Calculated properties

amorphous mixed oxide of indium, gallium and zinc in the atomic proportions 2:1:1, In atom (bonded to 5 O; 2.25 Å from the defect) at an O vacancy (charge +2; the missing O was bonded to 2 In and 1 Ga; nearest metals In at 2.3 Å, Ga at 2.4 Å, In at 2.4 Å, In at 2.7 Å and Ga at 3.5 Å) | HSE06 on r2SCAN geometries (remark: such values missed their lab check, which had only other elements; a learned potential made the glass; includes a lasting rearrangement of the glass) | ¹¹⁵In quadrupolar coupling constant C_Q 184 MHz
am-In$_2$O$_3$, In atom (bonded to 5 O at 2.07 to 2.33 Å), defect-free, quenched sample 1 | r2SCAN (remark: such values missed their lab check, which had only other elements; a learned potential made the glass) | ¹¹⁵In quadrupolar coupling constant C_Q -246 MHz | asymmetry η$_Q$ of the quadrupole coupling tensor 0.88
amorphous mixed oxide of indium, gallium and zinc in the atomic proportions 1:3:6, In atom (bonded to 5 O; to 6 O without the defect; 2.82 Å from the defect) at an O vacancy (charge 0; the missing O was bonded to 1 In, 2 Ga and 1 Zn; nearest metals Ga at 1.6 Å, Ga at 1.7 Å, Zn at 1.8 Å, In at 2.8 Å and Ga at 3.2 Å) | HSE06 on r2SCAN geometries (remark: such values missed their lab check, which had only other elements; a learned potential made the glass; the sign means little, as η is near 1) | ¹¹⁵In quadrupolar coupling constant C_Q -355 MHz
a-In-Zn-O (cation ratio In:Zn = 1:1), In atom (bonded to 5 O and 1 H; to 6 O without the defect; 2.27 Å from the defect) at an O vacancy holding two H (charge 0; as two H on metals; the missing O was bonded to 4 In; nearest metals In at 2.1 Å, In at 2.1 Å, In at 2.3 Å, In at 2.5 Å and In at 3.5 Å) | LAK on r2SCAN geometries (remark: such values missed their lab check, which had only other elements; a learned potential made the glass; includes a lasting rearrangement of the glass) | ¹¹⁵In quadrupolar coupling constant C_Q 197 MHz
a-In-Zn-O (cation ratio In:Zn = 2:1), In atom (neighbours O at 2.07, 2.11, 2.13, 2.21, 2.24 and 2.35 Å; nearest metal Zn at 3.06 Å; 2.6 Å from the defect) at interstitial H (charge +1; as a hydroxyl; nearest metals Zn at 2.3 Å, In at 2.6 Å, In at 2.6 Å, Zn at 2.6 Å and In at 2.9 Å) | HSE06 on r2SCAN geometries (remark: such values missed their lab check, which had only other elements; a learned potential made the glass) | ¹¹⁵In quadrupolar coupling constant C_Q 220 MHz | asymmetry η$_Q$ of the quadrupole coupling tensor 0.62
am-InGaZnO$_4$, In atom (bonded to 5 O; to 6 O without the defect; 2.19 Å from the defect) at an O vacancy (charge +2; the missing O was bonded to 3 In and 1 Ga; nearest metals Ga at 2.2 Å, In at 2.2 Å, In at 2.3 Å, In at 2.6 Å and Ga at 3.4 Å) | r2SCAN (remark: such values missed their lab check, which had only other elements; a learned potential made the glass) | ¹¹⁵In quadrupolar coupling constant C_Q 195 MHz | asymmetry η$_Q$ of the quadrupole coupling tensor 0.24
a-In-Ga-O (cation ratio In:Ga = 3:1), In atom (bonded to 5 O at 2.10 to 2.28 Å), defect-free, quenched sample 2 | HSE06 on r2SCAN geometries (remark: such values missed their lab check, which had only other elements; a learned potential made the glass) | ¹¹⁵In quadrupolar coupling constant C_Q 280 MHz
amorphous mixed oxide of indium, gallium and zinc in the atomic proportions 4:2:3, In atom (neighbours O at 2.06, 2.09, 2.09 and 2.13 Å; nearest metal Zn at 3.20 Å; 2.48 Å from the defect) at an O vacancy (charge +2; the missing O was bonded to 1 In, 1 Ga and 1 Zn; nearest metals Zn at 2.1 Å, Ga at 2.4 Å, In at 2.5 Å, In at 3.0 Å and Zn at 3.0 Å) | r2SCAN (remark: such values missed their lab check, which had only other elements; a learned potential made the glass) | ¹¹⁵In quadrupolar coupling constant C_Q 166 MHz | asymmetry η$_Q$ of the quadrupole coupling tensor 0.55
a-In-Zn-O (cation ratio In:Zn = 1:3), In atom (bonded to 5 O at 2.00 to 2.25 Å), defect-free, quenched sample 2 | LAK on r2SCAN geometries (remark: such values missed their lab check, which had only other elements; a learned potential made the glass) | ¹¹⁵In quadrupolar coupling constant C_Q -311 MHz
a-In-Zn-O (cation ratio In:Zn = 1:2), In atom (bonded to 6 O; to 5 O without the defect; 2.41 Å from the defect) at interstitial H (charge +1; as a hydroxyl; nearest metals Zn at 2.3 Å, Zn at 2.4 Å, In at 2.4 Å, Zn at 2.4 Å and In at 2.8 Å) | r2SCAN (remark: such values missed their lab check, which had only other elements; a learned potential made the glass) | ¹¹⁵In quadrupolar coupling constant C_Q 173 MHz | asymmetry η$_Q$ of the quadrupole coupling tensor 0.45
amorphous mixed oxide of indium, gallium and zinc in the atomic proportions 1:3:2, In atom (bonded to 6 O; 3.87 Å from the defect) at an O vacancy holding two H (charge +2; as one H on metal and a hydroxyl; the missing O was bonded to 1 Ga and 3 Zn; nearest metals Ga at 1.7 Å, Zn at 2.1 Å, Zn at 2.2 Å, Zn at 2.7 Å and Ga at 3.0 Å) | LAK on r2SCAN geometries (remark: such values missed their lab check, which had only other elements; a learned potential made the glass; includes a lasting rearrangement of the glass) | ¹¹⁵In quadrupolar coupling constant C_Q 264 MHz
amorphous mixed oxide of indium, gallium and zinc in the atomic proportions 10:1:1, In atom (bonded to 6 O and 1 H; to 6 O without the defect; 2.05 Å from the defect) at an O vacancy holding one H (charge +1; as H on metal; the missing O was bonded to 4 In; nearest metals In at 2.1 Å, In at 2.2 Å, In at 2.3 Å, In at 2.6 Å and In at 3.5 Å) | r2SCAN (remark: such values missed their lab check, which had only other elements; a learned potential made the glass) | ¹¹⁵In quadrupolar coupling constant C_Q -218 MHz | asymmetry η$_Q$ of the quadrupole coupling tensor 0.57
amorphous mixed oxide of indium, gallium and zinc in the atomic proportions 5:1:6, In atom (bonded to 6 O at 2.08 to 2.61 Å), defect-free, quenched sample 1 | LAK on r2SCAN geometries (remark: such values missed their lab check, which had only other elements; a learned potential made the glass) | ¹¹⁵In quadrupolar coupling constant C_Q 310 MHz
amorphous In-Ga-Zn oxide (In:Ga:Zn = 3:2:1), In atom (bonded to 5 O and 1 H; to 6 O without the defect; 2.27 Å from the defect) at an O vacancy holding one H (charge +1; as H on metal; the missing O was bonded to 3 In and 1 Ga; nearest metals Ga at 2.1 Å, In at 2.2 Å, In at 2.3 Å, In at 2.6 Å and Zn at 3.6 Å) | r2SCAN (remark: such values missed their lab check, which had only other elements; a learned potential made the glass) | ¹¹⁵In quadrupolar coupling constant C_Q 216 MHz | asymmetry η$_Q$ of the quadrupole coupling tensor 0.71
amorphous mixed oxide of indium, gallium and zinc in the atomic proportions 1:1:2, In atom (bonded to 5 O at 2.10 to 2.19 Å), defect-free, quenched sample 3 | r2SCAN (remark: such values missed their lab check, which had only other elements; a learned potential made the glass) | ¹¹⁵In quadrupolar coupling constant C_Q 180 MHz | asymmetry η$_Q$ of the quadrupole coupling tensor 0.65
a-In-Ga-O (cation ratio In:Ga = 1:1), In atom (bonded to 6 O; 3.42 Å from the defect) at interstitial H (charge -1; as a hydroxyl; nearest metals Ga at 2.5 Å, In at 2.6 Å, Ga at 2.8 Å, In at 3.2 Å and In at 3.3 Å) | HSE06 on r2SCAN geometries (remark: such values missed their lab check, which had only other elements; a learned potential made the glass; metals trap two of the electrons, and in HSE06 such forms are almost never as stable as charge +1) | ¹¹⁵In quadrupolar coupling constant C_Q 267 MHz
amorphous In-Ga-Zn oxide (In:Ga:Zn = 1:2:1), In atom (bonded to 6 O at 2.05 to 2.39 Å), defect-free, quenched sample 3 | HSE06 on r2SCAN geometries (remark: such values missed their lab check, which had only other elements; a learned potential made the glass) | ¹¹⁵In quadrupolar coupling constant C_Q -303 MHz
amorphous mixed oxide of indium, gallium and zinc in the atomic proportions 3:1:1, In atom (bonded to 6 O; to 5 O without the defect; 3.31 Å from the defect) at an O vacancy (charge +2; the missing O was bonded to 3 In and 1 Ga; nearest metals Ga at 2.1 Å, In at 2.5 Å, In at 2.5 Å, In at 2.7 Å and In at 3.3 Å) | r2SCAN (remark: such values missed their lab check, which had only other elements; a learned potential made the glass) | ¹¹⁵In quadrupolar coupling constant C_Q 258 MHz | asymmetry η$_Q$ of the quadrupole coupling tensor 0.29
amorphous mixed oxide of indium, gallium and zinc in the atomic proportions 4:1:1, In atom (neighbours O at 2.10, 2.15, 2.25, 2.28 and 2.29 Å; H at 2.09 Å; nearest metal Zn at 3.14 Å; 2.09 Å from the defect) at an O vacancy holding two H (charge 0; as two H on metals; the missing O was bonded to 3 In and 1 Ga; nearest metals In at 2.2 Å, In at 2.2 Å, In at 2.2 Å, Ga at 2.3 Å and In at 3.1 Å) | LAK on r2SCAN geometries (remark: such values missed their lab check, which had only other elements; a learned potential made the glass) | ¹¹⁵In quadrupolar coupling constant C_Q 197 MHz | asymmetry η$_Q$ of the quadrupole coupling tensor 0.62
a-In-Ga-O (cation ratio In:Ga = 2:1), In atom (bonded to 6 O at 2.14 to 2.21 Å), defect-free, quenched sample 2 | r2SCAN (remark: such values missed their lab check, which had only other elements; a learned potential made the glass) | ¹¹⁵In quadrupolar coupling constant C_Q -91 MHz | asymmetry η$_Q$ of the quadrupole coupling tensor 0.88
amorphous mixed oxide of indium, gallium and zinc in the atomic proportions 2:1:3, In atom (bonded to 6 O at 2.09 to 2.47 Å), defect-free, quenched sample 2 | r2SCAN (remark: such values missed their lab check, which had only other elements; a learned potential made the glass; the sign means little, as η is near 1) | ¹¹⁵In quadrupolar coupling constant C_Q -229 MHz | asymmetry η$_Q$ of the quadrupole coupling tensor 0.98
amorphous In-Ga-Zn oxide (In:Ga:Zn = 5:1:3), In atom (bonded to 6 O at 2.10 to 2.48 Å), defect-free, quenched sample 4 | r2SCAN with semicore states (remark: such values missed their lab check, which had only other elements; a learned potential made the glass) | ¹¹⁵In quadrupolar coupling constant C_Q 158 MHz